DFT results

Crystal	Space group	Functional	Result
HgHSO4	P-1	HSE06+D3	calculated minimum direct band gap 4.76 eV; mass density 4.98 g/cm3; energy above the convex hull of competing phases 5 meV/atom
SmNbO₄	P2₁/c, monoclinic	r2SCAN	r2SCAN full-QHA average linear CTE at 300 K 8.7 ×10⁻⁶ K⁻¹; percentage of the positive CTE contribution offset by negative-Grüneisen modes at 300 K (r2SCAN) 0.0 %
ScPtGa₅	P4/mmm, tetragonal	r2SCAN	V/N 17.3 Å³ per atom
Pb₃Te₂Br₂	C2/m, monoclinic	Boltzmann transport with scattering in proportion to the density of states (r2SCAN's bands fitted to HSE06's, with spin-orbit coupling)	Seebeck coefficient at 600 K and an electron concentration of 10²⁰ cm⁻³ with a scattering rate proportional to the density of states -35 uV/K; Seebeck coefficient α at 600 K for 10²⁰ cm⁻³ hole doping with relaxation time τ ∝ 1/DOS 68 uV/K